When a Si atom (bonded to 3 Si at 2.38 to 2.40 Å; 0.0 Å from the defect's centre; 0.6 Å into the Si from the interface) at a Si dangling bond (backed by three Si) (charge -1; 0.6 Å into the Si from the interface) in a stack of SiO2 on Si(001) (model 3) is calculated with HSE06 ΔSCF (remark: atoms' shifts narrowly missed their lab check; one small model of the interface; the frozen core made Si's shifts 12% too large in test molecules), the Si 2p BE shift vs. the same atom without the defect is -1.58 eV.
When a Ge–As defect pair (Ge_Si–As_Si) in Si (charge +1, atom: Si with 3 Si at 2.35 to 2.36 Å and 1 As at 2.41 Å, 2.4 Å from the defect) is calculated with HSE06 ΔSCF on r2SCAN geometries (remark: such values missed their lab check; one k-point can split like atoms by about 0.3 eV; the frozen core may make Si's shifts 10 to 20% too large), the Si 2p binding energy shift with respect to the pristine bulk is 0.80 eV.
We ran r2SCAN ΔSCF on HSE06 geometries on the mean line of the regular Si atoms inside the amorphous SiO2 in a stack of SiO2 on the polar faces of 4H-SiC (remark: one small model of the interface; the frozen core made Si's shifts 12% too large in test molecules; includes this model's interface dipole) and found that its core-level shift (CLS) of Si 2p from its mean binding energy at interior sites of the 4H-SiC is 2.57 eV.